a Ga vacancy near the interface of pseudomorphic In0.5Ga0.5As on InP(001), 2.3 Å into the In0.5Ga0.5As from interface 1, at a site bonded to 4 As
functional: HISS
remark: one site in one model; a metastable level in HSE06; the defect moves or rebonds away from this site; the same calculation in HSE06 missed its lab check
transition level above valence band of In0.5Ga0.5As (+3/+2): 0.39 eV

monoclinic As2Se3 (diarsenic triselenide) [C2/m], Co interstitial defect (Co_i)
functional: r²SCAN+rVV10 with HSE06 band edges
remark: a lower state may be missing; less sure for a partly filled d or f shell; a charge may not be stable; this method missed its lab check
transition level above valence band (0/-1): 1.04 eV
transition level below conduction band (0/-1): 0.02 eV

fluorinated anatase TiO2(101), with 10.3 F per nm², reaction Ti* + 4 F* + 2 NH3(g) → Ti vacancy + TiF4(NH3)2(g) at a top Ti atom (originally bonded to 4 O and 2 F), A = 1.16 nm² per surface cell
functional: r²SCAN+rVV10
remark: not checked against measurements
overall reaction energy per atom removed: 2.01 eV

Nb2N [P-31m], Mg migration by the vacancy mechanism, on Nb's site, paired with a vacancy of Nb
functional: r2SCAN
remark: not checked against measurements; activation energies built on it missed their lab check
migration barrier (within the (001) plane): 3.26 eV
upper bound on the migration barrier (in all three dimensions): 3.74 eV
top of the highest hop in which the guest moves (above the lowest guest-vacancy pair): 1.54 eV

Zr_Zn-doped Zn2SnO4 (P4122) at 12.5% site fraction, 3.1×10²¹ Zr/cm³, uncharged dopants in a regular array, each next to 4 oxygen atoms, r2SCAN lattice as before doping, point symmetry 1 at the dopant, SOC ignored
functional: LAK on r²SCAN geometries
remark: not checked against measurements; the host is distorted throughout the cell; another form is close in energy, and other methods may prefer it
shift on doping of the lowest level into which the valence band edge splits: -0.213 eV
spectral weight of the lowest level into which the valence band edge splits: 16 %
shift on doping of the second-lowest level into which the valence band edge splits: -0.042 eV
spectral weight of the second-lowest level into which the valence band edge splits: 23 %
shift on doping of the third-lowest level into which the valence band edge splits: 0.036 eV
spectral weight of the third-lowest level into which the valence band edge splits: 26 %

clean Ru(0001) single-crystal surface, ordered monolayer of the phosphonic acid C18H39O3P (R-PO(OH)2 → RPO3* + H2, R = octadecyl), 3.17 × 10¹⁴ molecules/cm², 1 per cell
functional: rev-vdW-DF2
remark: this kind of calculation missed its lab check; such changes were mostly too negative
change in work function on coating: -1.04 eV

OH-terminated α-quartz SiO2(0001) with 9.7 OH nm⁻² as geminal silanols, Ti atom (bonded to 4 F, and to 2 O of the surface) of intact adsorbed TiF4, areal coverage of 0.70 per square nanometer
functional: r²SCAN+rVV10
shortest bond length Ti-F: 1.75 Å
longest bond length Ti-F: 1.85 Å
shortest bond length Ti-O (to the surface): 2.22 Å
longest bond length Ti-O (to the surface): 2.26 Å
height above the adsorbate-free surface's top heavy atom: 1.6 Å

CH3OH* dissociation into CH3* and OH* on O-precovered Mo(110) (8.0 O/nm²), lateral cell area: 1.12 nm²
functional: RPBE//rev-vdW-DF2
remark: not checked against measurements
reaction energy (each species adsorbed separately): -0.88 eV

the aqueous cleavage of the Zr-O bond of Zr(OH)3-OZr(OH)3 (a cluster model of ZrO2) by water, no further explicit waters, etchant at 1 mol/L, hydrolysis
functional: ωB97M-V/SMD//B3LYP-D4
remark: this method missed its lab check; the metal has fewer neighbors than in many solids, so may react far more easily than its film; the metal may hold too few waters; ωB97M-V's barriers on metals are below measured ones; forms with a further bridge, which can be much lower, were left out
Gibbs energy barrier at 25 °C (largest rise from the reactants or any minimum reached first): 54.4 kJ/mol
log10 of the Eyring rate per bond in s⁻¹ (25 °C, in pure water): 3.3

amorphous Ga-Zn oxide (Ga:Zn = 5:1), Ga atom (bonded to 5 O; 3.79 Å from the defect) at interstitial H (charge +1; as a hydroxyl; nearest metals Ga at 2.4 Å, Zn at 2.6 Å, Ga at 2.6 Å, Zn at 3.1 Å and Ga at 3.1 Å)
functional: LAK on r²SCAN geometries
remark: such values missed their lab check; a learned potential made the glass; includes a lasting rearrangement of the glass
quadrupole coupling C_Q of ⁷¹Ga: 7.0 MHz

SiO2/Si(110) interface, O atom (bonded to 2 Si at 1.60 to 1.72 Å with an angle of 138°; 3.4 Å from the defect's centre; 0.1 Å into the amorphous SiO2 from the interface) at interstitial H (charge -1; 2.6 Å into the Si from the interface) in a stack
functional: HSE06 ΔSCF
remark: atoms' shifts narrowly missed their lab check; one small model of the interface
core-level O 1s binding-energy shift (relative to the same atom without the defect): -1.24 eV

m-phase ZrO2 (P21/c) containing lanthanum at 6.25% and niobium at 6.25% of all cations, epitaxially strained to the (001) plane of the polar phase at 0% biaxial strain, in its own lowest-energy orientation, single Zr28La2Nb2O64 SQS
functional: HSE06 on r²SCAN+rVV10 geometries
remark: not checked against measurements
energy relative to the polar Pca21 film: -32.7 meV per formula unit

a-InGaO (In:Ga = 2:1), O atom (of those within 4 Å) whose 1s level changes most at an O vacancy holding one H (charge -1; with two electrons trapped on metals)
functional: LAK ΔSCF on r²SCAN geometries
remark: not checked against measurements; a learned potential made the glass; most sites may ionize in a larger cell; some sites aren't minima in HSE06; some sites include a lasting rearrangement of the glass; most sites are probably less stable than at charge +1
scatter (1σ) of the core-level O 1s binding-energy shift (over 23 sites): 0.43 eV

a Si vacancy with added 2 H near the interface of HfSiO4 on Si(001), 3.1 Å into the Si from interface 1, the upper (001) face of Si against HfSiO4
functional: HSE06
remark: one site in one model
net spin moment (charge state -2): 0.00 μB

gas-phase dissociative ionization e⁻ + Ru(NMe2) → Ru + NMe2⁺ (rearranged) + 2 e⁻
functional: PBE0-D3(BJ)//ωB97X-D3(BJ)
remark: not checked against measurements; an atom's spin-orbit lowering may be too small
thermochemical threshold energy at 0 K: 8.08 eV

reaction Co(iPr-amd)2(g) + 2 SiH4(g) → CoSi2(s) + 2 CH3CH(CH3)NC(CH3)NC(CH3)CH3(g) + 5 H2(g), iPr-amd: N,N'-diisopropylacetamidinate
functional: rev-vdW-DF2
remark: this method missed its lab check, putting depositions too far uphill
electronic reaction energy: -1.27 eV
reaction free energy with each gas at 1 bar (200 °C): -4.28 eV
reaction free energy with each gas at 1 bar (300 °C): -4.81 eV
reaction free energy with each gas at 1 bar (400 °C): -5.36 eV